## bare RuAl(110), surface Ru atom (bonded to 6 Al and 4 Ru, and to N of the adsorbate; 0.2 Å above the adsorbate-free surface's top heavy atom) beside intact adsorbed HNMe2, coverage 1.00 per nm²
PBEsol ΔSCF on r2SCAN+rVV10 geometries results
remark: its lab check passed, but had no case like this; its calibration, in a metal, may not carry over
Ru 3d5/2 core-level binding energy relative to EF (calibrated against one experimental peak): 278.91 eV

## bare Ru(0001), surface Ru atom (bonded to 9 Ru, and to N of the adsorbate; 0.1 Å above the adsorbate-free surface's top heavy atom; one of 2 alike) beside intact adsorbed Sn(NMe2)4, coverage 0.99 per nm²
RPBE ΔSCF on r2SCAN+rVV10 geometries results
remark: its lab check passed, but had no case like this; partly dissociated, with a bond stretched by over 18%; at best metastable, as a reacted form is lower
Ru 3d5/2 core-level binding energy relative to EF (calibrated against one experimental peak): 279.86 eV
XPS chemical shift of Ru 3d5/2 from the substrate component: -0.13 eV

## HfO₂(1̄11) (monoclinic, clean surface), Ru atom (bonded to 10 C) of intact adsorbed Ru(EtCp)2, coverage 0.76 per nm²
PBEsol ΔSCF on r2SCAN+rVV10 geometries results
remark: its lab check passed, but had no case like this; its calibration, in a metal, may not carry over; less sure for a transition metal in a compound
binding energy Eb of the ruthenium 3d5/2 level with respect to the vacuum level of the surface without adsorbates (calibrated to one measured line): 285.50 eV

## Si₀.₅Ge₀.₅(100)-(2×1):H with one H per dimer atom, Ru atom (in C12H15Ru; bonded to H and 7 C, and to Si of the surface) of reacted (benzene)(1,3-cyclohexadiene)ruthenium (turned into C12H15Ru (with H from the slab, on Si)), coverage 0.82 per nm²
PBEsol ΔSCF on r2SCAN+rVV10 geometries results
remark: its lab check passed, but had no case like this; one random arrangement of the alloy; its calibration, in a metal, may not carry over; other products may be lower; less sure for a transition metal in a compound
binding energy Eb of the ruthenium 3d5/2 level with respect to the vacuum level of the surface without adsorbates (calibrated to one measured line): 284.55 eV